Computed values

DFT-PBEsol predicts that MgAl$_{2}$SnAs$_{4}$ (#121) has an electron effective mass of 0.09 m₀.